Computed values

crystal, space group, case, method, remark, result
β-Si3N4, -, self-trapped electron, DFT (r2SCAN), the carrier may be free, trapping energy 0.28 eV; level below conduction band 2.30 eV; distortion energy 2.02 eV
rhombohedral K3B6O10Br, "R3m, rhombohedral", self-trapped electron, DFT (r2SCAN), -, trapping energy 0.92 eV; level below conduction band 3.45 eV; distortion energy 2.53 eV; hopping barrier 0.92 eV
chalcopyrite MgGeP2, -, self-trapped hole, DFT (r2SCAN), no self-trapped carrier was found, trapping energy 0.00 eV
tetragonal LiScO2, "I41/amd, tetragonal", self-trapped electron, DFT (r2SCAN), -, trapping energy 0.19 eV; level below conduction band 1.10 eV; distortion energy 0.91 eV